Simulation summary

Q: What does r2SCAN meta-GGA give for the (0001) surface plane of Zr5Si3N (space group #193)?
A: The γ_surf is 2.00 J m⁻².

Task: estimate the r2SCAN meta-GGA result for InO (space group #139).
Answer: ΔHf -1.55 eV atom⁻¹

Task: estimate the r²SCAN+rVV10 result for ZrCu4In (space group F-43m).
Answer: B0 146 GPa

Task: estimate the r²SCAN+U+rVV10 result for AlVTe2O8 (space group #14).
Answer: modulus of elasticity in shear 40 GPa and Young's modulus of elasticity 96 GPa

Task: estimate the HSE06 hybrid DFT result for pekovite (SrSi2B2O8).
Answer: highest principal lattice thermal conductivity at 300 K from the Peierls–Boltzmann equation with the HSE06 hybrid functional 6.01 W/mK

Task: estimate the r2SCAN meta-GGA result for Ir3Ge2 (space group #63).
Answer: calculated band gap 0.00 eV

Q: What does r²SCAN+U give for CaCu(SeO3)2 (space group #15)?
A: The mass per unit volume is 4.19 g/cc and the ΔE vs. competing phases is 4 meV atom⁻¹.

Task: estimate the r2SCAN meta-GGA result for Ti4WC5 (space group #87).
Answer: mass per unit volume 7.16 g/cc, ΔE vs. competing phases 4 meV atom⁻¹, E_coh 7.31 eV atom⁻¹ and density of states at the Fermi level 0.26 per eV per atom